Calculated properties

| crystal | space group | method | result |
|---|---|---|---|
| orthorhombic BaLa₂FeN₄ (barium lanthanum iron nitride) | Cmcm, No. 63 | r2SCAN meta-GGA | magnitude of the La quadrupole coupling constant 27.7 MHz; frequency of the uppermost La NQR line 5.92 MHz; Vzz at the Fe nucleus -5.09 ×10²¹ V/m²; ηQ(Fe) 0.38 |
| monoclinic intermetallic Ba₃Cu₄Zn₂ | C2/m, No. 12 | r2SCAN meta-GGA | avg. Bader vol. (Ba) 31.0 Å^3; avg. Bader vol. (Cu) 22.6 Å^3; avg. Bader vol. (Zn) 22.5 Å^3 |
| orthorhombic Na₂PbInCl₅ (sodium lead indium chloride) | Cmc2₁, No. 36 | r2SCAN+rVV10 | avg. Bader vol. (Na) 9.7 Å^3; avg. Bader vol. (Pb) 23.6 Å^3; avg. Bader vol. (In) 35.5 Å^3; avg. Bader vol. (Cl) 34.9 Å^3 |
| rhombohedral Ag₆MoF₁₂ (silver molybdenum fluoride) | R3̄, No. 148 | HSE06 hybrid DFT | calculated energy gap for one spin direction 2.21 eV |
| triclinic C₂₆H₃₁NO₄ | P1, No. 1 | r2SCAN+rVV10 | E_f -0.1 eV per atom |
| Ag2Zn2Mo3O12 | P1 | r2SCAN meta-GGA | volume per atom 14 Å³/atom |
| rhombohedral Pb₄SnPoS₄ | R3m, No. 160 | r2SCAN+rVV10 | lead 6s occupation number per atom 1.9; Pb 6s-band center vs. VBM (occupied states) -7.72 eV; lead 6p occupation number per atom 1.6; tin 5s occupation number per atom 1.9; Sn 5s-band center vs. VBM (occupied states) -5.86 eV; tin 5p occupation number per atom 1.8 |
| cubic perovskite rubidium lead trichloride | Pm3̄m, No. 221 | r2SCAN+rVV10 | NN Pb–Cl separation 2.81 angstrom; NN Rb–Cl separation 3.97 angstrom |
| UPu4O10 | I4/m | r2SCAN+U | E_f -3.6 eV per atom |
| monoclinic Er₃Si₃O₁₀F | P2₁/c, No. 14 | r2SCAN meta-GGA | hole mass along the b-axis 2.8 m₀; hole mass along an axis tilted 13° from [101̄] 21 m₀ |
| trigonal Hf₂ZrC₃ (hafnium zirconium carbide) | P3̄m1, No. 164 | r2SCAN meta-GGA | avg. Bader vol. (Hf) 11.2 Å^3; avg. Bader vol. (Zr) 11.3 Å^3; avg. Bader vol. (C) 14.1 Å^3 |
| rhombohedral BaSr₂Zn₂Si₂ (barium strontium zinc silicide) | R3̄m, No. 166 | r2SCAN+rVV10 | avg. Bader vol. (Ba) 28.3 Å^3; avg. Bader vol. (Sr) 30.7 Å^3; avg. Bader vol. (Zn) 21.9 Å^3; avg. Bader vol. (Si) 31.2 Å^3 |
| monoclinic La₂Pt₆Sb (lanthanum platinum antimonide) | C2/m, No. 12 | r2SCAN meta-GGA | ρ × λ (worst axis) 29.6 ×10⁻¹⁶ Ω m² |
| trigonal AgPbBiF₆ (silver lead bismuth fluoride) | P3̄1c, No. 163 | HSE06 hybrid DFT | calculated smallest direct band-gap energy Eg,dir 5.04 eV; calculated band gap with SOC 4.00 eV; calculated minimum direct band gap with spin-orbit coupling 4.06 eV |
| tetragonal BaMnSi (barium manganese silicide) | P4/nmm, No. 129 | r2SCAN+rVV10 | mean net atomic charge of Ba from Bader analysis 1.10 e; mean net atomic charge of Mn from Bader analysis 0.47 e; mean net atomic charge of Si from Bader analysis -1.56 e |
| monoclinic CaLa₂ZrAs₄ (calcium lanthanum zirconium arsenide) | P2/m, No. 10 | r2SCAN+rVV10 | B0 76 GPa |